Task: estimate the r2SCAN+rVV10 result for In3AsSe2Br2 (Imm2).
Answer: electron band mass 0.22 mₑ

Task: estimate the r2SCAN+rVV10 result for monoclinic Ba2Mg2SeS3 (C2/m).
Answer: ΔHf -2.01 eV atom⁻¹